Calculated properties

We ran ωB97M-V/SMD//B3LYP-D4 on the fourth transition state in the aqueous cleavage of the Si-N bond of SiF3-N(SiH3)2 (a cluster model of silicon nitride) by acid hydrolysis with H3O⁺ (6 further explicit waters, etchant at 1 mol/L, associative path; at this point: Si-N breaks) and found that its Wiberg bond index (WBI) for the Si-N bond to the departing group is 0.19, its IAO atomic charge at the Si centre is 2.06 e and its IAO charge q(N) of the leaving atom is -1.14 e.

When an O atom (neighbours Zn at 1.89 Å (which has 4 O), Zn at 1.91 Å (4 O), In at 2.13 Å (6 O)) in amorphous In-Ga-Zn oxide (In:Ga:Zn = 1:1:2) (defect-free, quenched sample 8, 1 eV broadening, energy scale calibrated to ZnO's measured peak) is calculated with LAK with a full core hole on r2SCAN geometries (remark: not checked against measurements; a learned potential made the glass), the oxygen K-edge photoabsorption cross section at peak 1 of 2 is 0.98 Mb and the O K-edge absorption cross section at the 2nd of 2 peaks is 0.98 Mb.

We ran r2SCAN ΔSCF on an O atom (neighbours Zn at 1.90 Å (which has 3 O), Zn at 1.95 Å (4 O), Zn at 1.98 Å (4 O), Zn at 2.04 Å (4 O); 2.84 Å from the defect) at interstitial H (charge -1; as H on metal; nearest metals Zn at 1.6 Å, Zn at 1.7 Å, Zn at 2.8 Å, Zn at 2.8 Å and Ga at 2.9 Å) in amorphous In-Ga-Zn-O (In:Ga:Zn = 1:3:6) (remark: not checked against measurements; a learned potential made the glass; usually not the lowest form at this charge; includes a lasting rearrangement of the glass; without the cell's charged background, about 0.2 eV higher per unit of positive charge) and found that its ΔBE(O 1s) relative to the O mean in the defect-free film is -0.87 eV.

When an extra Ge atom in amorphous W36Si14N50 (relaxed from the largest voids, mean over sites) is calculated with DFT (r2SCAN) (remark: not checked against measurements; a learned potential made the glass; the glass settled further at some sites), the incorporation energy with respect to bulk Ge is 0.72 eV.

When substitutional gold on the magnesium site in ZnMgO$_2$ (space group Pmc2$_1$) (an ordered alloy) is calculated with r2SCAN with HSE06 band edges (remark: this method missed its lab check on levels), the no-phonon line energy for hole trapping by the defect in charge state -1 is 2.19 eV, the reorganisation energy λ for hole capture by a centre of charge -1 is 0.66 eV and the crossing-point barrier for nonradiative multiphonon hole capture by the center in charge state -1 is 0.87 eV.

When antipolar orthorhombic (Pbca) ZrO2 with Al on 6.25% of the cation sites and compensating vacancies on 1.56% of the O sites, with the dopants filling adjacent cation planes in turn, normal to the polar phase's c axis (stress-free, Zr30Al2O63 cell) is calculated with HSE06 on r2SCAN+rVV10 geometries (remark: not checked against measurements), the energy of the highest filled state with respect to the polar Pca2_1 phase's, with the anions as the alignment reference is -0.06 eV and the CBO with respect to the polar Pca21 phase, aligned at the anions is -0.17 eV.

When an O atom (bonded to 2 Ga and 1 Zn; 2.77 Å from the defect) at interstitial H (charge -1; as a hydroxyl; nearest metals Zn at 2.3 Å, Ga at 2.6 Å, In at 2.7 Å, In at 2.7 Å and In at 2.8 Å) in amorphous In-Ga-Zn-O (In:Ga:Zn = 1:2:1) is calculated with DFT (r2SCAN) (remark: such values missed their lab check; a learned potential made the glass; metals trap two of the electrons, and in HSE06 such forms are almost never as stable as charge +1; includes a lasting rearrangement of the glass), the ¹⁷O C_Q is 4.97 MHz and the electric field gradient asymmetry parameter is 0.51.

We ran hybrid DFT (HSE06) on Sn on Hf's site next to interstitial O in monoclinic HfO2 (space group P21/c) (charge +1, spin 1/2, about C1 symmetry, nucleus: Sn with 7 O at 2.03 to 2.40 Å, part of the defect, 2.84 Å from the atom with the most spin) and found that its ∫(ρ↑ − ρ↓) dV over the atom's Voronoi cell is 0.002 electrons, its p-orbital spin population in the atom's PAW sphere is 0.001 electrons and its d-projected spin magnetization within the atom's PAW sphere is 0.001 electrons.

When an O atom (bonded to 3 In and 1 Zn; 3.48 Å from the defect) at an O vacancy with one H 2.1 Å away (charge -1; as H on metal; the missing O was bonded to 2 In and 1 Ga; the metals nearest to the vacant site are Ga at 1.5 Å, In at 1.7 Å, In at 2.3 Å, Ga at 3.8 Å and In at 3.9 Å) in amorphous In-Ga-Zn-O (In:Ga:Zn = 2:1:1) is calculated with DFT (r2SCAN) (remark: not checked against measurements; a learned potential made the glass; metals trap two of the electrons, and in HSE06 such forms are almost never as stable as charge +1; without the cell's charged background, about 0.2 eV higher per unit of positive charge; with the core hole its sign may differ), the initial-state O 1s core-level binding energy shift relative to the O average in the defect-free film is 0.06 eV and the initial-state contribution to the O 1s binding energy shift, referenced to the same atom with no defect present is -0.20 eV.

When SiHCl$_2$F + HF → SiCl$_2$F$_2$ + H$_2$ (gas-phase protonolysis) is calculated with ωB97M-V//ωB97X-D3(BJ) (remark: this method missed its lab check on activation energies), the ΔH‡(298 K) relative to separated reactants on the singlet surface is 127.4 kJ/mol.

When an O atom (bonded to 4 Zn; 3.21 Å from the defect) at an O vacancy holding two H (charge +2; as one H on metal and a hydroxyl; the missing O was bonded to 1 Ga and 3 Zn; nearest metals Zn at 1.7 Å, Zn at 2.0 Å, Zn at 2.9 Å, Ga at 3.0 Å and Zn at 3.1 Å) in amorphous Ga-Zn oxide (Ga:Zn = 1:2) is calculated with DFT (r2SCAN) (remark: not checked against measurements; a learned potential made the glass; includes a lasting rearrangement of the glass; without the cell's charged background, about 0.2 eV higher per unit of positive charge; with the core hole its sign may differ), the initial-state O 1s core-level binding energy shift relative to the O average in the defect-free film is -0.24 eV and the initial-state contribution to the O 1s binding energy shift, referenced to the same atom with no defect present is -0.11 eV.

When fluorine in an interstitial position in AlTa$_2$C (space group P6$_3$/mmc) (most stable site, F next to 3 Al and 2 Ta) is calculated with DFT (r2SCAN), the shortest fluorine-aluminum distance is 2.14 angstrom, the shortest fluorine-tantalum distance is 2.27 angstrom and the shortest distance from F to any Al site of the undistorted host lattice is 1.78 angstrom.

When a Cl atom (bonded to Si; Cl-Si 2.20 Å) of intact adsorbed Si2Cl6 on pristine β-Si$_3$N$_4$(0001) (coverage 0.67 per nm²) is calculated with r2SCAN ΔSCF on r2SCAN+rVV10 geometries (remark: not checked against measurements; the surface is metastable, as it has a lower form; partly dissociated, with a bond stretched by over 18%; at best metastable, as a reacted form is lower), the Cl 2p3/2 XPS chemical shift referenced to the Cl atom bonded to Si in the free Si$_2$Cl$_6$ molecule is -2.81 eV, the initial-state contribution to the chlorine 2p3/2 chemical shift from chlorine bonded to silicon in Si$_2$Cl$_6$ vapour is -1.48 eV and the Cl 2p3/2 core-level shift minus its initial-state part, relative to Cl bonded to Si in gas-phase Si$_2$Cl$_6$ is -1.33 eV.

We ran r2SCAN ΔSCF on a Zn atom (with a share of the trapped electrons; neighbours O at 1.96 and 1.98 Å; nearest metal Zn at 2.53 Å; 1.5 Å from the defect) at an O vacancy (charge 0; the missing O was bonded to 4 Zn; nearest metals Zn at 1.2 Å, Zn at 1.5 Å, Zn at 2.6 Å, Zn at 3.0 Å and Zn at 3.0 Å) in amorphous indium zinc oxide with an atomic In:Zn ratio of 1:3 (remark: not checked against measurements; a learned potential made the glass; it may ionize in a larger cell; includes a lasting rearrangement of the glass) and found that its ΔBE(Zn 2p) relative to the Zn mean in the defect-free film is 0.10 eV.

When substitutional cobalt on the boron site in boron nitride (space group F-43m) (charge +1, spin 1/2, about Cs symmetry, nucleus: N with 3 B at 1.56 to 1.57 Å and 1 Co at 1.75 Å, 1.75 Å from the atom with the most spin, mean of 2 alike) is calculated with hybrid DFT (HSE06), the ¹⁴N isotropic hyperfine coupling constant is -3.17 MHz, the dipolar hyperfine coupling T of ¹⁴N (A∥ = A$_{iso}$ + 2T) is -3.71 MHz, the ¹⁴N NQCC is 2.11 MHz, the asymmetry parameter η is 0.13, the ∫(ρ↑ − ρ↓) dV over the atom's Voronoi cell is -0.047 electrons and the PAW-sphere s spin population of the atom is -0.002 electrons.

When the reaction O-H* + AlMe2(OiPr) → O-AlMe(OiPr)* + CH4 (first ligand exchange) on hydroxylated wurtzite ZnO(0001), with 5.6 bridging OH per nm² (1.08 nm² cell) is calculated with r2SCAN+rVV10 (remark: not checked against measurements; the polar slab has an unscreened field), the adsorption energy prior to reaction, negative for binding is -3.06 eV, the reaction energy ΔE, separated reactants → separated products is -3.54 eV, the reaction energy ΔE, separated reactants → separated products, at the most favorable site found is -3.97 eV, the reaction energy to the adsorbed product state, referenced to the separated reactants, before desorption is -3.83 eV and the desorption energy of the volatile product is 0.29 eV.

When gaseous V(NEtMe)4 (name: tetrakis(ethylmethylamido)vanadium) is calculated with G0W0@ωB97X-D3(BJ)//ωB97X-D3(BJ) (remark: not checked against measurements), the ionisation energy of occupied level 19, counted from the highest, degenerate levels grouped is 18.8 eV, the ionisation energy of occupied level 20, counted from the highest, degenerate levels grouped is 21.3 eV, the ionisation energy of occupied level 21, counted from the highest, degenerate levels grouped is 23.5 eV and the ionisation energy of occupied level 22, counted from the highest, degenerate levels grouped is 26.7 eV.

We ran optB88-vdW//rev-vdW-DF2 on AlClI$_3$* → AlI$_3$* + Cl* on η2-CuAl(001) (Al/Cu-terminated, axis convention b < c < a) (remark: this method puts whole depositions too far uphill) and found that its reaction energy with each species adsorbed separately is -0.08 eV.

We ran RPBE on a single Nb adatom at an A step (with a square microfacet) of Al(111) (remark: the adatom is metastable, as it's lower once it enters or rearranges the surface; functionals disagree on its spin) and found that its energy change for attachment to the step from the lower terrace, relative to the terrace site is -1.368 eV.

We ran TASK on an O vacancy near the interface of Al2O3 on In-terminated InAs(001) (0.4 Å into the amorphous Al2O3 from interface 1, the upper cation-terminated (001) face of InAs against Al2O3) (remark: one site in one model; a metastable level in HSE06; the same calculation in HSE06 missed its lab check) and found that its ε(+1/0) − E$_{VBM}$, InAs is 0.40 eV.

When an As dangling bond (backed by two Ga and one Al) with added OH near the interface of Al2O3 on As-terminated GaAs(001) (1.0 Å into the GaAs from interface 2, the lower As-terminated (001) face of GaAs against Al2O3) is calculated with DFT (r2SCAN) (remark: one site in one model; the passivant also bonds to other atoms; this method missed its lab check), the r(O-H) at charge 0 is 0.995 angstrom, the harmonic O-H stretch frequency at charge 0 is 3095 1/cm, the anharmonic O-H stretch LVM frequency, charge state 0 is 2692 1/cm, the harmonic O–D stretching frequency, charge state 0 is 2253 1/cm and the O-D stretch frequency including anharmonicity, defect charge 0 is 2045 1/cm.

We ran r2SCAN+rVV10//rev-vdW-DF2 on the decomposition of surface-bound Si$_3$H$_8$ to surface-bound SiH$_3$SiH$_2$SiH$_2$ and H on Si-terminated IrSi(011) (b < a < c) bearing an Si precoverage of 7.6 per nm² (1.57 nm² cell) (remark: the same calculation in rev-vdW-DF2 missed its lab check on clean surfaces' barriers) and found that its reaction barrier measured from the adsorbed reactant is 0.38 eV, its reverse E$_a$ relative to isolated adsorbed products is 1.65 eV and its transition-state energy relative to the gas-phase reactant is -0.21 eV.

When helium in an interstitial position in purple gold (space group Fm-3m) (most stable site, He next to 8 Al and 6 Au) is calculated with DFT (r2SCAN), the net Bader charge of helium is -0.11 e and the volume of the He atom's Bader basin is 5.6 Å^3.

When a Ga atom (bonded to 4 O; 3.83 Å from the defect) at an O vacancy (charge +2; the missing O was bonded to 1 Ga and 3 Zn; nearest metals Ga at 2.2 Å, Zn at 2.7 Å, Zn at 2.8 Å, Zn at 2.8 Å and Zn at 3.1 Å) in amorphous gallium zinc oxide with an atomic Ga:Zn ratio of 1:1 is calculated with LAK on r2SCAN geometries (remark: such values missed their lab check; a learned potential made the glass; includes a lasting rearrangement of the glass), the nuclear quadrupole coupling constant C_Q of ⁷¹Ga is 18.7 MHz.